1. monoclinic As2Te3: HSE06 heat of formation 0.01 eV/atom [measured: formation enthalpy -37.7 kJ/mol (monoclinic, 298.15 K)]
2. Li4SrLa3V6O18 (P4/mmm): r²SCAN (remark: the magnetic order is undecided) highest magnetic moment on any atom 1.12 μB, Js 0.00 T, magnitude of the spin polarization at the Fermi level 0.00 %
3. IrSb2O5 (P222): the learned potential PET-MAD, at its own relaxed structure and not DFT's equilibrium volume predicted by a machine-learned interatomic potential 12.87 Å3/atom, MLFF-predicted E_form after MLFF relaxation -0.980 eV/atom, machine-learned force field energy above the hull of competing phases at MLFF-optimised geometries 303 meV per atom
4. Y2TaS5 (P-1): r²SCAN+rVV10 mean atomic volume 23.4 Å3/atom
5. BaNiInO4 (P3): r²SCAN+U mean atomic volume 12.9 Å3/atom
6. ThMnSi2 (Cmcm), (010) surface: r²SCAN surface energy σ 1.20 J m⁻²
7. Mn2CoSi (P4/nmm): r²SCAN with spin-orbit coupling in second variation r2SCAN orbital moment on the atom with the largest magnetic moment 0.008 μB
8. Ta3B (P2/m): r²SCAN net spin moment 0.00 μB per atom
9. Mn2IrAl (Pm): r²SCAN (remark: the magnetic order is undecided) net spin moment 0.00 μB per atom
10. Ba2TaO5 (P2_1): r²SCAN mean atomic volume 16.0 Å3/atom
11. GaAl3O6 (R32): r²SCAN net spin moment 0.00 μB per atom
12. LiSrLaAs2 (P6_3mc): r²SCAN+rVV10 mean atomic volume 26.1 Å3/atom
13. Ba2Ag2PbBi2Te4 (P-3m1): HSE06 with spin-orbit coupling difference between the direct and fundamental band gaps (HSE06+SOC) 0.12 eV, SOC-induced band gap narrowing (HSE06) -0.36 eV, energy gap Eg from HSE06 neglecting spin-orbit interaction 0.00 eV
14. Mn2FeRhSi (P2_1): r²SCAN heat of formation -0.37 eV/atom
15. Cu2TiO5 (Cmcm): r²SCAN heat of formation -1.52 eV/atom
16. MgCr2Te4 (Fd-3m): HSE06+D3 heat of formation -0.71 eV/atom